DFT results

* Sn4SeTe7 (P3m1, no. 156), on the lattice of W4SeTe7: rev-vdW-DF2 D(E) averaged from about 0.4 eV below to about 0.4 eV above EF 0.669 states/eV per atom
* NiCu4Al2 (R3m, no. 160), +0.75% biaxial strain in the (0001) plane: PET-OMat-S (machine-learned potential) E_strain 0.984 meV/atom, direction-averaged in-plane stress σip (positive for tension) 1.663 GPa
* Ag5NiSn2 (Pmm2, no. 25), at 6 GPa: LDA maximum first-shell Sn–neighbour separation r_max 2.954 Å, volumetric change -4.196 %
* HgZn5Se3Te3 (P3m1, no. 156): Stillinger-Weber (force field) lowest q = 0 optical phonon frequency ν_opt (minus sign if imaginary) 27.15 cm-1
* HfZrTa2Si4 (Pmmm, no. 47): r2SCAN D(E) averaged from about 0.2 eV below to about 0.2 eV above EF 0.409 states/eV per atom
* TaWNb2P4 (Amm2, no. 38): PET-OMat-S (machine-learned potential) ΔHf -0.8 eV/atom
* barium metatitanate (Amm2, no. 38): HSE06 calculated energy gap 3.9 eV [experimental value: BaTiO3 (P4mm): band gap 3.3 eV (n-type)]
* Rh3AgB4 (Pmm2, no. 25): PET-OMAD-S (machine-learned potential) (remark: doubtful: it relaxed to a cell whose proportions differ from the given one's by over 8%) lowest q = 0 optical phonon frequency ν_opt (minus sign if imaginary) 126.7 cm-1